Simulation summary

compound & symmetry & functional & remark & ΔE_mix vs. P-1 Rh6Ni5 and P-1 Co6Ni5 [meV per atom] \\
\hline
Co2Rh4Ni5 & P-1 & DFT-HSE06 & doubtful: it includes the strain energy of another functional's geometry & -34.43 \\